Relaxed structures from a DFT study of Ge on Si's site at the Si core of the basal 30° Shockley partial in SiC (P63mc)

They can include metastable forms and reference structures, such as a clean host or a free molecule. Learned potentials proposed many of the starting structures, and made any amorphous part.

The defect in the dipole's cell (C448GeSi447), relaxed in r2SCAN:
896
Lattice="19.1785 -20.1684 -0.681 18.2296 20.1684 0.7312 0 0 12.3107" pbc="T T T"
Si 11.868 0.265 0.047
Si 20.814 -2.201 0.134
C 15.394 -0.33 0.088
C 17.272 -17.957 0.191
Si 20.836 -17.332 0.195
C 20.888 -15.442 0.249
C 20.895 -5.355 0.243
Si 19.103 -4.73 0.23
C 19.049 -2.835 0.159
C 24.42 -2.812 0.186
Si 15.49 -2.219 0.194
Si 26.194 -2.152 0.196
C 15.553 -15.434 0.285
Si 19.114 -14.809 0.259
C 19.141 -12.914 0.29
C 24.502 -12.927 0.314
Si 15.585 -12.288 0.324
Si 20.926 -12.29 0.291
C 15.593 -10.403 0.325
C 20.932 -10.398 0.303
Si 17.369 -9.772 0.302
Si 22.714 -9.763 0.324
C 17.362 -7.879 0.285
C 22.705 -7.862 0.318
Si 15.582 -7.261 0.299
Si 20.917 -7.245 0.284
C 15.562 -5.375 0.272
Si 13.781 -4.756 0.312
Si 24.467 -4.703 0.279
C 13.741 -2.863 0.276
Si 10.249 -2.318 0.337
C 13.806 -12.903 0.364
C 10.257 -10.389 0.427
C 26.288 -10.404 0.385
Si 12.037 -9.773 0.376
C 12.033 -7.892 0.356
Si 10.253 -7.285 0.417
Si 26.284 -7.213 0.392
C 10.249 -5.413 0.422
C 26.279 -5.301 0.359
Si 28.071 -9.769 0.451
C 28.066 -7.857 0.477
Si 8.479 -4.784 0.496
Si 29.897 -4.703 0.546
C 8.486 -2.906 0.535
C 31.675 -5.353 0.597
C 29.944 -2.809 0.608
Si 8.667 0.248 0.592
C 3.22 -2.845 0.666
Si 4.998 -2.221 0.65
Si 31.758 -2.194 0.691
C 5.074 -0.327 0.748
C 31.896 -0.3 0.841
Si 3.326 0.312 0.777
Si 35.425 0.321 0.837
Si 30.163 0.339 0.909
C 3.426 2.203 0.873
Si 7.051 2.788 0.938
C 8.848 2.115 0.989
C 30.205 2.24 1.023
Si 33.742 2.845 0.96
C 7.09 4.685 0.996
Si 5.303 5.338 0.964
Si 7.112 7.86 1.041
Si 28.487 2.986 1.143
Si 10.698 5.297 1.123
Si 32.019 5.375 1.069
C 10.69 7.212 1.124
C 28.494 4.838 1.167
Si 26.71 5.424 1.241
C 26.709 7.301 1.232
Si 12.473 7.853 1.206
Si 28.489 7.907 1.173
C 12.465 9.753 1.216
Si 24.926 10.4 1.228
C 24.929 12.281 1.223
Si 12.473 12.921 1.248
C 24.999 2.251 1.314
C 12.498 4.684 1.259
C 23.182 4.753 1.322
Si 16.077 5.349 1.328
Si 21.404 5.373 1.343
C 16.053 7.246 1.284
C 21.384 7.265 1.31
Si 17.828 7.876 1.305
Si 23.153 7.898 1.285
C 17.819 9.765 1.293
C 23.149 9.777 1.266
Si 14.249 10.389 1.262
Si 19.597 10.399 1.293
C 14.254 12.29 1.282
C 19.604 12.292 1.3
Si 17.828 12.915 1.308
Si 23.159 12.909 1.27
C 17.854 14.804 1.339
C 23.174 14.792 1.301
Si 16.082 15.438 1.339
Si 21.41 15.431 1.337
Si 25.054 0.349 1.442
C 14.34 2.19 1.423
C 19.705 2.215 1.429
Si 12.524 2.786 1.354
Si 17.917 2.837 1.428
Si 23.222 2.864 1.372
C 17.865 4.726 1.359
C 16.134 17.333 1.4
Si 17.924 17.964 1.417
C 23.328 -0.301 1.532
Si 19.803 0.32 1.536
C 18.006 19.859 1.495
C 18.056 -0.322 1.576
Si 14.451 0.298 1.601
C 19.932 -17.959 1.72
Si 18.168 -17.329 1.738
C 16.392 -2.846 1.733
C 21.724 -2.825 1.697
Si 18.148 -2.21 1.687
Si 23.495 -2.186 1.691
C 12.662 -0.351 1.695
C 18.216 -15.439 1.793
Si 16.447 -14.805 1.823
Si 21.793 -14.815 1.797
C 21.819 -12.916 1.828
Si 18.252 -12.29 1.834
C 18.26 -10.402 1.84
Si 20.039 -9.768 1.839
C 14.695 -7.88 1.847
C 20.03 -7.872 1.825
Si 18.247 -7.253 1.817
C 18.224 -5.365 1.781
C 23.579 -5.338 1.822
Si 16.44 -4.739 1.793
Si 21.779 -4.72 1.776
C 27.203 -2.723 1.817
Si 12.828 -2.234 1.808
C 16.472 -12.913 1.854
Si 12.925 -12.273 1.914
Si 23.607 -12.294 1.851
C 12.928 -10.396 1.906
C 23.61 -10.397 1.869
Si 14.703 -9.771 1.867
Si 25.394 -9.761 1.914
C 25.387 -7.849 1.921
Si 12.913 -7.266 1.883
Si 23.596 -7.233 1.862
C 12.894 -5.379 1.867
Si 11.113 -4.758 1.944
Si 27.19 -4.657 1.905
Si 9.364 -9.773 1.975
C 9.362 -7.898 1.962
Si 7.589 -7.276 2.022
Si 28.965 -7.226 2.035
C 7.598 -5.4 2.045
C 11.067 -2.832 1.951
C 28.975 -5.321 2.052
Si 5.838 -4.75 2.105
Si 7.665 -2.259 2.117
Si 29.052 -2.162 2.143
Si 32.583 -4.724 2.16
C 5.876 -2.856 2.163
C 32.636 -2.827 2.229
Si 2.349 -2.209 2.216
C 7.827 -0.367 2.195
Si 34.435 -2.202 2.267
C 2.421 -0.314 2.293
Si 0.669 0.319 2.316
Si 6.026 0.287 2.277
C 34.528 -0.307 2.367
Si 32.771 0.328 2.404
Si 27.636 0.549 2.378
C 6.126 2.175 2.445
Si 4.345 2.82 2.429
C 29.277 -0.293 2.452
C 32.848 2.219 2.495
C 4.395 4.713 2.487
Si 9.781 2.727 2.62
Si 31.095 2.861 2.564
C 9.791 4.646 2.626
C 31.127 4.751 2.614
Si 8.001 5.309 2.559
C 8.008 7.222 2.585
C 27.621 2.37 2.704
Si 29.373 5.424 2.696
C 29.378 7.3 2.705
Si 9.793 7.849 2.653
C 9.787 9.755 2.68
Si 11.57 10.392 2.746
Si 25.851 2.918 2.824
C 25.828 4.791 2.798
Si 13.395 5.329 2.8
Si 24.054 5.397 2.845
C 13.376 7.231 2.761
C 24.043 7.282 2.821
Si 15.155 7.866 2.811
Si 20.494 7.884 2.846
Si 25.818 7.905 2.777
C 15.144 9.758 2.807
C 20.486 9.77 2.83
C 25.815 9.778 2.759
Si 16.926 10.394 2.829
Si 22.262 10.403 2.81
C 11.57 12.299 2.772
C 16.933 12.291 2.843
C 22.268 12.291 2.811
Si 15.154 12.914 2.831
Si 20.496 12.915 2.839
C 11.607 2.136 2.897
C 22.355 2.229 2.931
C 15.191 4.713 2.868
C 20.527 4.736 2.894
Si 18.745 5.361 2.891
C 18.721 7.255 2.851
C 15.18 14.807 2.862
C 20.517 14.801 2.87
Si 18.75 15.436 2.888
C 18.796 17.33 2.945
C 26.051 -0.248 2.993
C 17.037 2.206 2.976
Si 15.239 2.824 2.951
Si 20.576 2.847 2.953
C 15.402 -0.334 3.132
C 20.694 -0.312 3.095
Si 17.148 0.31 3.089
Si 22.439 0.334 3.05
C 19.047 -2.835 3.24
Si 20.811 -2.2 3.215
C 17.272 -17.957 3.268
Si 20.837 -17.333 3.271
C 20.889 -15.442 3.326
Si 19.114 -14.809 3.336
C 15.562 -5.376 3.347
C 20.894 -5.355 3.323
Si 19.103 -4.729 3.309
C 13.742 -2.867 3.333
C 24.445 -2.789 3.262
Si 15.49 -2.223 3.259
Si 26.234 -2.121 3.282
Si 11.791 0.255 3.295
C 15.554 -15.434 3.362
C 13.807 -12.903 3.441
C 19.141 -12.914 3.368
C 24.5 -12.924 3.392
Si 15.586 -12.288 3.4
Si 20.926 -12.29 3.369
C 15.593 -10.403 3.4
C 20.932 -10.399 3.38
Si 17.369 -9.772 3.379
Si 22.713 -9.764 3.402
C 12.033 -7.892 3.434
C 17.362 -7.879 3.361
C 22.704 -7.864 3.397
Si 15.583 -7.261 3.376
Si 20.917 -7.245 3.363
C 26.282 -5.301 3.436
Si 13.782 -4.758 3.384
Si 24.477 -4.692 3.356
C 10.256 -10.388 3.505
C 26.288 -10.404 3.462
Si 12.037 -9.773 3.452
Si 28.071 -9.769 3.529
Si 10.253 -7.286 3.486
Si 26.285 -7.212 3.469
C 10.248 -5.415 3.492
C 28.067 -7.857 3.555
Si 8.476 -4.79 3.585
Si 29.894 -4.701 3.626
C 8.474 -2.917 3.646
Si 10.229 -2.316 3.598
C 31.673 -5.352 3.675
C 3.221 -2.844 3.737
C 29.936 -2.804 3.694
Si 5 -2.221 3.719
Si 31.75 -2.188 3.774
C 5.083 -0.326 3.792
Si 3.33 0.312 3.834
Si 8.594 0.263 3.841
C 31.864 -0.294 3.932
Si 35.427 0.321 3.916
C 3.429 2.202 3.948
Si 30.106 0.351 4.004
Si 7.036 2.803 4.023
Si 33.742 2.846 4.038
Si 5.3 5.343 4.043
C 8.812 2.139 4.086
C 30.207 2.24 4.108
C 7.082 4.695 4.075
Si 32.02 5.375 4.146
Si 7.111 7.86 4.118
C 10.218 -0.506 4.16
Si 28.476 2.929 4.229
C 28.487 4.804 4.244
Si 10.7 5.297 4.197
C 10.691 7.212 4.2
C 12.503 4.688 4.33
Si 26.713 5.416 4.319
C 26.71 7.295 4.309
Si 12.473 7.852 4.284
Si 28.488 7.909 4.251
C 12.465 9.753 4.294
C 23.15 9.777 4.343
Si 14.249 10.389 4.34
Si 24.927 10.401 4.305
C 24.929 12.282 4.3
Si 12.472 12.922 4.326
Si 23.159 12.909 4.345
C 24.998 2.261 4.39
Si 12.537 2.796 4.426
Si 23.223 2.866 4.447
C 17.864 4.725 4.437
C 23.182 4.754 4.399
Si 16.076 5.348 4.406
Si 21.404 5.373 4.42
C 16.052 7.245 4.362
C 21.384 7.265 4.387
Si 17.828 7.876 4.383
Si 23.154 7.897 4.362
C 17.818 9.765 4.37
Si 19.597 10.399 4.37
C 14.254 12.29 4.36
C 19.604 12.292 4.378
Si 17.828 12.915 4.386
C 17.854 14.804 4.418
C 23.175 14.793 4.374
Si 16.083 15.437 4.417
Si 21.411 15.431 4.412
Si 25.11 0.369 4.501
C 14.357 2.191 4.495
C 19.703 2.215 4.508
Si 17.914 2.835 4.506
C 16.135 17.332 4.478
Si 17.925 17.963 4.495
C 23.36 -0.289 4.588
Si 19.793 0.32 4.616
C 18.007 19.859 4.575
C 18.038 -0.32 4.657
Si 14.536 0.297 4.663
C 19.935 -17.96 4.797
Si 18.17 -17.33 4.816
C 16.381 -2.843 4.812
C 21.732 -2.82 4.771
Si 18.141 -2.209 4.765
Si 23.504 -2.175 4.763
C 12.847 -0.366 4.751
C 18.217 -15.44 4.87
Si 16.448 -14.805 4.901
Si 21.79 -14.811 4.875
C 16.471 -12.912 4.932
C 21.818 -12.914 4.906
Si 18.252 -12.29 4.912
Si 23.606 -12.294 4.929
C 18.259 -10.402 4.917
C 23.61 -10.397 4.948
Si 14.707 -9.777 4.944
Si 20.038 -9.768 4.916
C 14.705 -7.893 4.924
C 20.029 -7.872 4.903
Si 18.245 -7.253 4.895
Si 23.597 -7.231 4.938
C 12.927 -5.418 4.945
C 18.221 -5.364 4.859
C 23.582 -5.335 4.895
Si 16.435 -4.738 4.871
Si 21.783 -4.717 4.853
C 27.197 -2.732 4.898
Si 12.873 -2.261 4.881
Si 12.925 -12.273 4.99
C 12.929 -10.396 4.984
Si 25.394 -9.76 4.992
C 9.365 -7.89 5.04
C 25.388 -7.848 4.998
Si 12.93 -7.286 4.961
Si 11.154 -4.837 5.018
Si 27.188 -4.659 4.983
C 11.167 -3.008 5.02
Si 9.366 -9.769 5.053
Si 7.588 -7.277 5.101
Si 28.965 -7.226 5.112
C 7.59 -5.405 5.125
C 28.973 -5.322 5.13
Si 5.829 -4.756 5.184
Si 32.584 -4.724 5.237
C 5.844 -2.869 5.243
Si 7.602 -2.251 5.199
Si 29.023 -2.148 5.223
C 32.639 -2.829 5.303
Si 2.356 -2.209 5.293
Si 34.436 -2.202 5.343
C 7.615 -0.357 5.296
C 2.44 -0.313 5.37
C 34.53 -0.307 5.44
Si 0.678 0.318 5.393
Si 5.929 0.303 5.368
C 29.162 -0.262 5.514
Si 32.777 0.331 5.47
C 6.102 2.189 5.525
Si 4.334 2.832 5.51
C 32.851 2.221 5.572
Si 31.098 2.864 5.639
C 4.389 4.721 5.565
Si 8.003 5.31 5.636
Si 9.8 2.74 5.687
C 9.797 4.653 5.702
C 31.128 4.752 5.69
C 8.008 7.222 5.663
Si 9.793 7.849 5.731
C 27.591 2.373 5.778
Si 29.373 5.422 5.763
C 13.374 7.229 5.839
C 29.378 7.298 5.777
C 9.787 9.755 5.758
C 25.816 9.78 5.836
Si 11.57 10.392 5.824
C 10.244 -0.515 5.9
Si 25.837 2.929 5.9
C 15.189 4.713 5.949
C 25.822 4.798 5.878
Si 13.393 5.326 5.881
Si 24.051 5.401 5.923
C 18.722 7.255 5.928
C 24.042 7.285 5.899
Si 15.154 7.865 5.889
Si 20.494 7.884 5.924
Si 25.818 7.905 5.854
C 15.144 9.758 5.885
C 20.487 9.771 5.908
Si 16.926 10.394 5.907
Si 22.263 10.403 5.887
C 11.569 12.299 5.85
C 16.932 12.29 5.92
C 22.269 12.292 5.889
Si 15.154 12.914 5.908
Si 20.496 12.915 5.917
C 15.18 14.806 5.94
C 20.519 14.802 5.948
C 25.947 -0.285 6.048
C 11.638 2.154 5.956
C 22.359 2.23 6.008
Si 15.235 2.823 6.031
Si 20.578 2.847 6.03
C 20.528 4.736 5.971
Si 18.746 5.361 5.968
Si 18.751 15.436 5.965
C 18.8 17.331 6.023
Si 22.455 0.335 6.115
Si 27.59 0.554 6.143
C 17.034 2.206 6.058
C 15.393 -0.33 6.243
C 20.705 -0.311 6.166
Si 11.868 0.265 6.202
Si 17.143 0.311 6.187
C 17.272 -17.957 6.346
C 19.05 -2.834 6.315
C 24.431 -2.8 6.342
Si 15.49 -2.219 6.349
Si 20.815 -2.2 6.29
Si 20.836 -17.332 6.35
C 15.554 -15.434 6.44
C 20.888 -15.442 6.404
Si 19.114 -14.809 6.415
C 19.141 -12.913 6.446
Si 20.926 -12.29 6.447
C 17.361 -7.879 6.44
Si 20.918 -7.244 6.44
C 15.561 -5.375 6.427
C 20.896 -5.354 6.398
Si 19.104 -4.729 6.385
Si 24.472 -4.696 6.435
C 13.741 -2.863 6.431
Si 26.208 -2.137 6.354
C 13.807 -12.903 6.519
C 24.502 -12.927 6.469
Si 15.586 -12.288 6.48
C 15.593 -10.403 6.48
C 20.932 -10.398 6.458
C 26.288 -10.404 6.54
Si 12.037 -9.773 6.531
Si 17.369 -9.772 6.457
Si 22.714 -9.763 6.479
C 12.033 -7.892 6.512
C 22.705 -7.861 6.473
Si 15.582 -7.261 6.454
Si 26.284 -7.212 6.548
C 26.28 -5.3 6.515
Si 13.781 -4.756 6.467
Si 10.249 -2.318 6.493
C 10.257 -10.389 6.582
Si 28.071 -9.769 6.606
C 28.066 -7.856 6.633
Si 10.253 -7.285 6.573
C 10.249 -5.413 6.577
Si 8.479 -4.784 6.651
Si 29.895 -4.7 6.699
C 8.486 -2.906 6.691
Si 8.667 0.248 6.747
C 31.674 -5.351 6.752
C 3.22 -2.845 6.821
C 29.941 -2.802 6.758
Si 4.998 -2.221 6.806
Si 31.755 -2.192 6.845
C 5.074 -0.327 6.904
Si 3.326 0.313 6.932
C 31.882 -0.297 6.991
Si 35.425 0.321 6.991
C 3.426 2.203 7.029
Si 30.144 0.344 7.064
C 8.848 2.115 7.145
Si 7.051 2.788 7.093
Si 33.742 2.846 7.115
Si 5.303 5.338 7.12
C 30.204 2.243 7.179
C 7.09 4.685 7.151
Si 32.019 5.376 7.223
Si 7.112 7.86 7.196
Si 28.481 2.972 7.297
C 28.492 4.829 7.318
Si 10.698 5.297 7.278
C 10.69 7.212 7.28
Si 28.488 7.907 7.327
C 12.497 4.684 7.414
Si 26.711 5.421 7.396
C 16.053 7.246 7.439
C 26.709 7.298 7.387
Si 12.473 7.853 7.362
Si 23.154 7.897 7.44
C 12.465 9.753 7.372
C 17.818 9.765 7.448
C 23.15 9.777 7.421
Si 14.249 10.389 7.417
Si 19.597 10.399 7.448
Si 24.926 10.4 7.383
C 14.254 12.29 7.437
C 24.929 12.281 7.378
Si 12.473 12.922 7.404
Si 23.159 12.909 7.425
C 24.998 2.253 7.472
Si 12.524 2.786 7.51
Si 23.223 2.865 7.528
C 17.865 4.726 7.514
C 23.182 4.753 7.478
Si 16.077 5.35 7.483
Si 21.404 5.373 7.498
C 21.384 7.265 7.465
Si 17.828 7.876 7.46
C 19.604 12.292 7.455
Si 17.828 12.915 7.464
C 17.854 14.804 7.495
C 23.174 14.792 7.456
Si 16.082 15.438 7.494
Si 21.411 15.431 7.492
Si 25.072 0.352 7.595
C 14.34 2.19 7.578
C 19.705 2.216 7.584
Si 17.917 2.837 7.583
C 16.134 17.333 7.555
Si 17.924 17.964 7.572
C 18.006 19.859 7.65
C 18.056 -0.322 7.73
C 23.34 -0.297 7.683
Si 19.803 0.32 7.69
Si 18.148 -2.21 7.842
Si 23.499 -2.182 7.846
C 12.662 -0.351 7.85
Si 14.451 0.298 7.756
C 19.932 -17.959 7.875
Si 18.168 -17.329 7.893
C 18.216 -15.439 7.948
C 18.224 -5.365 7.936
Si 16.44 -4.739 7.948
Si 21.781 -4.718 7.931
C 16.392 -2.846 7.888
C 21.728 -2.823 7.851
Si 16.448 -14.805 7.978
Si 21.793 -14.815 7.952
C 16.472 -12.913 8.009
C 21.819 -12.916 7.984
Si 18.252 -12.29 7.989
Si 23.607 -12.294 8.006
C 18.26 -10.402 7.995
C 23.61 -10.397 8.024
Si 14.703 -9.771 8.022
Si 20.039 -9.768 7.994
C 14.694 -7.88 8.002
C 20.03 -7.872 7.98
Si 12.913 -7.266 8.039
Si 18.247 -7.253 7.972
Si 23.597 -7.231 8.017
C 12.894 -5.379 8.023
C 23.581 -5.335 7.976
C 27.207 -2.721 7.973
Si 12.827 -2.234 7.963
Si 12.925 -12.273 8.068
C 12.928 -10.396 8.061
Si 9.364 -9.773 8.13
Si 25.394 -9.76 8.069
C 9.362 -7.898 8.117
C 25.387 -7.848 8.076
Si 11.113 -4.758 8.099
Si 27.191 -4.655 8.06
C 11.066 -2.832 8.106
Si 7.589 -7.276 8.177
Si 28.966 -7.225 8.189
C 7.598 -5.4 8.2
C 28.976 -5.32 8.206
Si 5.838 -4.75 8.261
Si 32.583 -4.723 8.315
C 5.876 -2.856 8.319
Si 7.665 -2.259 8.273
Si 29.054 -2.16 8.3
C 32.635 -2.826 8.382
Si 2.349 -2.208 8.371
Si 34.434 -2.201 8.421
C 7.827 -0.367 8.351
C 2.421 -0.314 8.448
Si 6.026 0.287 8.432
C 34.527 -0.306 8.518
Si 0.669 0.319 8.471
Si 27.636 0.55 8.507
C 29.277 -0.293 8.608
Si 32.77 0.33 8.553
C 6.126 2.175 8.6
C 32.848 2.22 8.649
Si 4.345 2.82 8.585
C 4.395 4.713 8.643
Si 31.095 2.863 8.719
Si 8.001 5.309 8.715
C 8.008 7.222 8.74
Si 9.781 2.727 8.775
C 9.791 4.646 8.781
C 31.127 4.752 8.768
Si 29.373 5.424 8.847
Si 9.793 7.849 8.808
C 9.787 9.755 8.835
C 27.621 2.37 8.86
C 13.376 7.231 8.916
C 29.378 7.3 8.857
Si 25.818 7.905 8.932
C 25.815 9.778 8.914
Si 11.57 10.392 8.901
C 11.57 12.299 8.928
Si 25.852 2.918 8.981
C 15.191 4.713 9.023
C 20.526 4.736 9.049
C 25.828 4.791 8.954
Si 13.395 5.329 8.955
Si 18.745 5.361 9.046
Si 24.054 5.397 9.001
C 18.721 7.255 9.006
C 24.043 7.283 8.977
Si 15.155 7.866 8.966
Si 20.494 7.884 9.002
C 15.144 9.759 8.962
C 20.486 9.77 8.985
Si 16.926 10.394 8.984
Si 22.262 10.403 8.965
C 16.933 12.291 8.998
C 22.268 12.291 8.966
Si 15.153 12.915 8.986
Si 20.496 12.915 8.995
C 15.18 14.807 9.017
C 20.517 14.801 9.025
Si 18.75 15.436 9.043
C 26.052 -0.247 9.149
C 11.607 2.136 9.052
C 17.037 2.206 9.131
C 22.354 2.23 9.086
Si 15.239 2.824 9.106
Si 20.575 2.848 9.108
C 18.796 17.33 9.101
C 20.693 -0.312 9.247
Si 17.148 0.31 9.244
Si 22.438 0.334 9.2
C 15.402 -0.334 9.287
C 17.272 -17.957 9.423
Si 20.837 -17.333 9.426
C 19.047 -2.835 9.395
C 24.447 -2.787 9.419
Si 15.49 -2.223 9.414
Si 20.811 -2.2 9.369
Si 26.236 -2.117 9.438
C 15.554 -15.434 9.517
C 20.889 -15.442 9.481
Si 19.114 -14.809 9.492
C 19.141 -12.914 9.523
C 24.5 -12.924 9.547
Si 20.926 -12.29 9.524
C 20.932 -10.399 9.535
Si 17.369 -9.772 9.534
C 17.362 -7.879 9.516
Si 15.583 -7.261 9.532
Si 20.917 -7.245 9.518
C 15.562 -5.376 9.502
C 20.894 -5.355 9.477
Si 13.782 -4.758 9.54
Si 19.103 -4.729 9.464
Si 24.478 -4.69 9.512
C 13.742 -2.867 9.488
Si 11.791 0.255 9.451
C 13.807 -12.903 9.596
Si 15.586 -12.288 9.556
C 15.593 -10.403 9.555
C 26.288 -10.404 9.618
Si 12.037 -9.773 9.607
Si 22.713 -9.764 9.557
C 12.033 -7.892 9.589
C 22.704 -7.864 9.551
Si 10.253 -7.286 9.641
Si 26.285 -7.212 9.625
C 10.248 -5.415 9.647
C 26.282 -5.299 9.591
C 10.257 -10.387 9.66
Si 28.071 -9.768 9.684
C 28.067 -7.856 9.71
Si 8.476 -4.79 9.74
C 31.674 -5.353 9.83
Si 29.896 -4.704 9.78
C 8.474 -2.917 9.802
C 29.941 -2.81 9.845
Si 10.229 -2.316 9.753
C 3.221 -2.844 9.893
Si 5 -2.221 9.875
Si 31.753 -2.188 9.928
C 5.083 -0.326 9.947
Si 3.33 0.312 9.989
Si 8.594 0.263 9.997
C 31.873 -0.294 10.082
Si 35.426 0.321 10.07
C 3.429 2.202 10.103
Si 30.119 0.352 10.151
C 8.812 2.139 10.241
Si 7.036 2.803 10.178
Si 33.742 2.846 10.192
C 7.082 4.695 10.231
Si 5.3 5.343 10.198
C 10.218 -0.506 10.315
C 30.208 2.243 10.261
Si 32.02 5.376 10.301
Si 7.111 7.86 10.274
Si 28.48 2.941 10.378
C 28.49 4.814 10.395
Si 10.7 5.297 10.352
C 10.691 7.212 10.356
Si 12.473 7.852 10.439
Si 28.488 7.909 10.405
C 12.465 9.753 10.449
C 24.996 2.26 10.546
C 12.503 4.688 10.485
Si 26.713 5.419 10.473
C 16.052 7.245 10.517
C 21.384 7.265 10.542
C 26.71 7.298 10.464
Si 17.828 7.876 10.538
Si 23.153 7.898 10.517
C 17.818 9.765 10.526
C 23.15 9.778 10.498
Si 14.249 10.389 10.495
Si 19.597 10.399 10.526
Si 24.927 10.401 10.46
C 14.254 12.29 10.515
C 19.604 12.292 10.533
C 24.929 12.283 10.455
Si 12.473 12.921 10.481
Si 17.828 12.915 10.542
Si 23.159 12.909 10.501
C 23.174 14.793 10.529
Si 12.537 2.796 10.581
Si 23.222 2.866 10.603
C 17.864 4.725 10.592
C 23.181 4.754 10.555
Si 16.076 5.348 10.562
Si 21.404 5.373 10.575
C 17.854 14.804 10.573
Si 16.083 15.437 10.572
Si 21.411 15.431 10.567
C 16.135 17.333 10.632
Si 17.924 17.964 10.65
C 23.348 -0.291 10.738
Si 25.096 0.366 10.652
C 14.357 2.191 10.65
C 19.702 2.215 10.663
Si 17.914 2.835 10.661
C 18.006 19.859 10.729
C 18.038 -0.321 10.811
Si 14.536 0.297 10.818
Si 19.793 0.319 10.77
C 21.729 -2.822 10.925
Si 18.141 -2.209 10.92
Si 23.5 -2.176 10.917
C 12.847 -0.366 10.906
C 19.935 -17.96 10.952
Si 18.169 -17.33 10.971
C 18.217 -15.44 11.026
Si 21.79 -14.811 11.031
Si 18.245 -7.253 11.05
C 18.221 -5.364 11.014
C 23.58 -5.338 11.048
Si 16.435 -4.738 11.027
Si 21.782 -4.718 11.007
C 16.381 -2.843 10.967
Si 12.873 -2.261 11.037
Si 16.447 -14.805 11.056
C 16.471 -12.912 11.087
C 21.818 -12.914 11.062
Si 12.925 -12.273 11.146
Si 18.252 -12.29 11.067
Si 23.606 -12.294 11.084
C 12.929 -10.395 11.139
C 18.259 -10.402 11.073
C 23.61 -10.397 11.103
Si 14.708 -9.776 11.1
Si 20.038 -9.769 11.071
Si 25.394 -9.76 11.147
C 14.706 -7.893 11.08
C 20.029 -7.872 11.058
Si 12.93 -7.286 11.116
Si 23.597 -7.232 11.092
C 12.927 -5.418 11.1
Si 27.19 -4.659 11.138
C 27.201 -2.73 11.055
Si 9.366 -9.77 11.208
C 9.365 -7.89 11.196
C 25.388 -7.848 11.153
Si 11.154 -4.837 11.173
C 11.167 -3.008 11.176
Si 7.588 -7.277 11.257
Si 28.965 -7.227 11.267
C 7.59 -5.405 11.281
C 28.974 -5.323 11.285
Si 5.829 -4.756 11.339
Si 32.584 -4.725 11.392
C 5.844 -2.869 11.398
Si 7.602 -2.251 11.354
Si 2.356 -2.209 11.449
Si 29.037 -2.16 11.377
C 32.639 -2.829 11.458
Si 34.436 -2.202 11.498
C 7.615 -0.357 11.451
C 2.44 -0.313 11.525
Si 0.677 0.317 11.548
Si 5.929 0.303 11.524
C 34.533 -0.307 11.595
Si 32.781 0.33 11.625
C 29.233 -0.291 11.663
C 6.101 2.189 11.68
C 32.851 2.22 11.727
Si 4.334 2.832 11.665
C 4.388 4.721 11.721
Si 9.8 2.74 11.843
Si 31.099 2.864 11.793
C 31.128 4.753 11.845
Si 8.003 5.31 11.792
C 8.008 7.222 11.818
C 27.593 2.435 11.93
C 9.797 4.653 11.858
Si 29.374 5.425 11.918
C 29.378 7.3 11.933
Si 9.793 7.849 11.886
C 9.787 9.755 11.913
C 25.817 4.808 12.033
Si 13.393 5.326 12.036
C 13.374 7.229 11.995
Si 15.154 7.865 12.044
Si 25.817 7.906 12.009
C 15.144 9.758 12.04
C 25.816 9.781 11.991
Si 11.57 10.392 11.979
Si 22.263 10.403 12.043
C 11.57 12.299 12.005
C 22.269 12.292 12.044
C 10.244 -0.515 12.055
C 11.638 2.154 12.111
Si 25.833 2.942 12.052
C 15.189 4.713 12.104
C 20.528 4.736 12.126
Si 18.746 5.361 12.123
Si 24.048 5.405 12.078
C 18.721 7.255 12.083
C 24.04 7.288 12.054
Si 20.494 7.885 12.079
C 20.487 9.771 12.063
Si 16.926 10.393 12.062
C 16.933 12.29 12.075
Si 15.154 12.914 12.064
Si 20.496 12.915 12.072
C 15.18 14.806 12.095
C 20.519 14.802 12.103
Si 18.751 15.436 12.121
C 25.878 -0.319 12.204
C 17.034 2.206 12.213
C 22.358 2.229 12.163
Si 15.235 2.823 12.187
Si 20.577 2.847 12.186
C 18.8 17.331 12.178
C 20.702 -0.313 12.322
Si 17.143 0.311 12.342
Si 22.45 0.334 12.269
Ge 27.589 0.541 12.301
